* aluminum (space group Fm-3m, No. 225), F adatom on the (111) surface, surface: vicinal (332) (unreconstructed), step: B (close-packed, triangular microfacet), terrace width: 13.1 Å, coverage: 1 F/8.5 Å of step, adsorption site: mid-terrace, coordination: 2 Al_terrace: RPBE on rescaled PBEsol geometries (remark: not checked against measurements) energy relative to its best terrace site 0.25 eV